compound & symmetry & functional & remark & result \\
\hline
orthorhombic Ga$_2$Nb$_5$O$_{10}$ & No. 38 & DFT-r2SCAN & - & density 4.67 g/cm³; energy above competing phases 195 meV/atom; cohesive energy 6.17 eV/atom; states at Fermi level 0.14 per eV per atom \\
monoclinic MgZnBeTe$_3$ & No. 9 & r2SCAN+rVV10 & - & energy of formation -0.65 eV per atom \\
orthorhombic LiFeCrO$_4$ & No. 62 & r2SCAN+U & - & energy of formation -1.92 eV per atom \\
CsY10O10 & P4/nmm & r2SCAN+rVV10 & - & energy of formation -3.04 eV per atom \\
trigonal YAlTeS$_2$ & No. 164 & HSE06+D3 & - & calculated least direct gap 2.85 eV; calculated band gap with spin-orbit coupling 2.53 eV; density 3.88 g/cm³; energy above competing phases 100 meV/atom \\
hexagonal WTc$_3$ & No. 194 & DFT-r2SCAN & - & calculated band gap 0.00 eV \\
orthorhombic YAcS$_3$ & No. 62 & r2SCAN+rVV10 & - & net moment 0.00 μB per atom \\
BiO & R-3m & r2SCAN+rVV10 & - & density 8.51 g/cm³; energy above competing phases 377 meV/atom; cohesive energy 3.41 eV/atom \\
orthorhombic HfTaNbC$_3$ & No. 44 & DFT-PBEsol & - & volume 11.3 Å³ per atom \\
monoclinic K$_3$Al$_{11}$O$_{18}$ & No. 5 & DFT-HSE06 & - & calculated least direct gap 5.05 eV \\
orthorhombic BaTm$_2$Se$_4$ & No. 62 & G0W0@r2SCAN & 4f levels left out & calculated excess of the least direct gap over the band gap by G0W0, before the exciton 0.00 eV \\
tetragonal Y$_2$Sc$_2$SnSiO & No. 129 & DFT-r2SCAN & - & density 4.88 g/cm³; energy above competing phases 15 meV/atom; cohesive energy 5.41 eV/atom; states at Fermi level 0.41 per eV per atom \\